1. thermal ALD of Ir on Ir(111) from Ir(EtCp)(chd), then (CH3)2NNH2, doses: 10 Pa for 2 s then 100 Pa for 10 s, with 5 s purges, chd: 1,3-cyclohexadiene: a mean-field microkinetic model on r²SCAN+rVV10//rev-vdW-DF2 (worse than guessing on published processes) (remark: this model missed its lab check; the model has no sink for the precursor's carbon, so any that stays limits growth; no growth of Ir, with solid C favoured; that may be false, as this functional puts deposition too far uphill) net Ir atom uptake per ALD cycle at 100 °C 0.00 atoms/nm², net Ir atom uptake per ALD cycle at 200 °C 0.00 atoms/nm², net Ir atom uptake per ALD cycle at 300 °C 0.00 atoms/nm², net Ir atom uptake per ALD cycle at 400 °C 0.00 atoms/nm²